{"compound": "cubic La2O3", "space_group": "Ia-3", "system": "interstitial W", "method": "DFT (r2SCAN)", "Bader charge of the W atom (defect charge +6) [e]": 3.03, "Bader charge of the W atom (defect charge +5) [e]": 2.69, "Bader charge of the W atom (defect charge +4) [e]": 2.34, "Bader charge of the W atom (defect charge +3) [e]": 1.90, "Bader charge of the W atom (defect charge +2) [e]": 1.53, "Bader charge of the W atom (defect charge +1) [e]": 1.16}